Computed values

S substituting for Si at the coincidence interface of tetragonal MoSi2(110) with bcc Ta(110), one solute atom per 1.06 nm², matched at 3:7 surface cells, rotated by 24.7°, Ta strained by 1.4% and -3.1%; GGA-PBEsol (remark: the same calculation in r2SCAN missed its lab check; an idealized interface, with no sites tried inside the Ta; the conductor would break within itself first); free-surface minus interface segregation energy per solute atom (Rice-Wang, negative = embrittling), with the solute on the Ta fracture surface: -2.38 eV
dissociative electron capture by gaseous TaBr2 to give TaBr⁻ and atomic bromine; r2SCAN-D4//ωB97X-D3(BJ) (remark: not checked against measurements; includes a large, rough spin-orbit shift; a ground state's spin is unsure); thermodynamic threshold energy at 0 K: 3.44 eV
Si(111) with a full top-site Cl termination (one Cl per top Si atom) after adsorbing 6.9 Cl per nm², reaction HCl(g) → Cl(surface) + 1/2 H2(g), 1.15 nm² cell; HSE06//r2SCAN+rVV10 (remark: r2SCAN+rVV10 missed its lab check on metals; a rebuilt layer, which a real surface needn't reach); integral reaction energy at this coverage, averaged from zero coverage: -0.09 eV
gas-phase ion-pair formation e⁻ + AlH(OSiMe3) → AlH⁺ + OSiMe3⁻ + e⁻; ωB97M-V//ωB97X-D3(BJ) (remark: not checked against measurements); thermodynamic threshold energy at 0 K: 9.41 eV
adsorbate-free GaAs(110), reaction Al(CH3)3(g) → Al(CH3)2* + CH3* (dissociative adsorption; Al(CH3)2 goes to the Ga atom and CH3 to the As atom) at two top atoms that surface each other across a trough (bare Ga and bare As), 1.35 nm² cell; rev-vdW-DF2//r2SCAN+rVV10 (remark: not checked against measurements); reactant adsorption energy (negative if bound): -0.94 eV; E(product) − E(separated reactants): 0.09 eV
pristine CoSi2(111) terminated by a complete Si–Co–Si triple layer, O atom (bonded to C, and to Si of the surface) of intact adsorbed Mo(CO)6, coverage 0.91 per nm²; r2SCAN ΔSCF on r2SCAN+rVV10 geometries (remark: its lab check passed, but had no case like this; at best metastable, as a reacted form is lower); O 1s binding energy (referenced to the Fermi level, calibrated to one measured line): 532.01 eV
orthorhombic TiSi (space group Pnma), vacancies created by randomly removing Ti atoms, 12.0 per 100 lattice sites, or 24% of the Ti sites; GGA-PBEsol; shortest Ti–Ti distance: 2.94 Å; smallest separation between any titanium atom and its nearest silicon neighbour: 2.45 Å; shortest Si–Si distance: 2.30 Å
Yb-doped m-HfO2 (P21/c), 6.25 cat% Yb, with 1.56% compensating O vacancies, stress-free, one quasi-random Hf30Yb2O63 cell; r2SCAN+rVV10; average low-frequency dielectric constant at constant strain: 17.0; smallest principal value of ε_r^S (static): 14.2; intermediate principal value of the clamped static dielectric tensor: 17.7; largest principal static dielectric constant at fixed strain: 19.1